Simulation summary

Q: What does HSE06 ΔSCF on r²SCAN+rVV10 geometries give for a C atom (in C12H14Hf; bonded to H, 2 C and Hf; one of 8 alike) of the adsorbed product of the step O-Hf(MeCp)2(OMe)* + H → O-Hf(MeCp)2* + MeOH (earlier: Hf(MeCp)2Me(OMe) binds at O-H and loses Me as CH4) on OH-terminated α-cristobalite SiO$_2$(101) bearing 4.9 single Si–OH groups per square nanometer (coverage 0.61 per nm²) (remark: its lab check passed, but had no case like this; the product may have lower forms)?
A: The C 1s core ionization energy (relative to the vacuum level of the surface with no adsorbate, calibrated using one experimental peak) is 289.70 eV.

Q: What does r²SCAN+rVV10 give for a surface O atom (bonded to Ga, and to W of the adsorbate; 0.5 Å below the adsorbate-free surface's top heavy atom) beside the adsorbed product of the step O-H* + WF6 → O-WF5* + HF on a-InGaZnO$_4$ with OH coverage of 6.9 nm⁻² (coverage 0.86 per nm²) (remark: one small patch, and a learned potential made the glass; the surface is metastable, as it has a lower form; the product may have lower forms)?
A: The oxygen–gallium bond length is 1.89 Å and the O–W bond length to the adsorbate is 1.79 Å.

Task: estimate the harmonic transition-state theory on rev-vdW-DF2 result for the surface step H$_2$O* + Cl* ⟶ HCl* + OH* on RuAl(100) terminated by Al (remark: this method missed its lab check on barriers; a lower minimum lies just before the saddle).
Answer: log10 k$_{fwd}$ (s⁻¹ per site, unit coverages) at 200 °C 4.2, log10 k$_{fwd}$ (s⁻¹ per site, unit coverages) at 300 °C 5.8 and log10 k$_{fwd}$ (s⁻¹ per site, unit coverages) at 400 °C 6.9

Task: estimate the HISS result for a Si dangling bond (backed by three Si) with added OH near the interface of HfO2 on Si(001) (0.6 Å into the Si from interface 1, the upper (001) face of Si against HfO2) (remark: one site in one model; a nearby site is lower; a lower state of another sort isn't counted; the site was built around H, so may be tight; a lower structure may be missing; not checked against measurements).
Answer: binding energy (positive if bound) relative to a free OH radical (Fermi level at the VBM of Si) 4.20 eV

Task: estimate the ωB97M-V//ωB97X-D3(BJ) result for the gas-phase dissociative electron attachment e⁻ + GaHEt → GaH⁻ + C2H5 (remark: not checked against measurements).
Answer: thermochemical threshold E$_{th}$(0 K) 1.17 eV

Task: estimate the rev-vdW-DF2 result for N(CH$_3$)$_2$/C54-TiSi$_2$(111) (Si-terminated).
Answer: shortest adsorbate-to-substrate N–Si bond distance 1.81 Å, shortest adsorbate-to-substrate N–Ti bond distance 2.38 Å, intramolecular C–H bond length of the adsorbed species 1.10 Å and intramolecular C–N bond length of the adsorbed species 1.48 Å

Task: estimate the LC-ωPBE-D3(BJ)/SMD//B3LYP-D4 result for the aqueous reaction H3PO4 + SiF2(OH)(OSiH3) → SiF2(OH)(OP(O)(OH)2) + SiH3(OH) (undissociated molecules at 1 mol/L in pure water, no explicit solvent) (remark: checked against only a few measurements).
Answer: free-energy change ΔG from reactants to products at 25 °C 23.1 kJ mol⁻¹

Q: What does HSE give for an O atom (bonded to 2 Si at 1.62 Å with an angle of 132°; 3.2 Å from the defect's centre; 4.8 Å into the amorphous SiO2 from the interface) at interstitial H (charge -1; 3.8 Å into the amorphous SiO2 from the interface) in a stack of atomistic model 2 of SiO$_2$ on the (001) surface of silicon (remark: one small model of the interface)?
A: The ground-state intrinsic atomic orbital (IAO) charge on the oxygen atom is -0.92 e.